Calculated properties

GFN1-xTB (tight binding) predicts that SiC (P3m1) (+1.5% shear strain between [11-20] and [0001]) (remark: doubtful) has an electron effective mass of 0.60 m0. Measurements on unstrained SiC (α, P63mc) find an electron mass of 0.6 m_e (averaged effective mass).
DFT (PBEsol) gives MgB2GeO6 (R-3) (+3% shear strain between [1-100] and [0001]) an electron effective mass of 1.06 m0.
HLE17 gives ordered Zr0.75Ti0.25O2 (#121) (+1.6% biaxial strain in the (001) plane) an electron effective mass of 3.23 m0.
r2SCAN+D3(BJ) predicts that lithium gallium nitride (#206) (-3% biaxial strain in the (110) plane) has an electron effective mass of 0.38 m0.
r2SCAN+D3(BJ)-ATM gives C18H10Cl2 (P-1) (at 3 GPa) (remark: doubtful) an electron effective mass of 4.51 m0.
hybrid DFT (HSE06) gives ordered Rb0.5Na0.5PbSb0.25As0.75 (#8) (+1% biaxial strain in the (001) plane) an electron effective mass of 0.24 m0.
DFT (r2SCAN) gives Mg2La3YO8 (#38) an electron effective mass of 0.55 m0.
DFT (r2SCAN) gives CsKNaYCl6 (#216) an electron effective mass of 1.50 m0.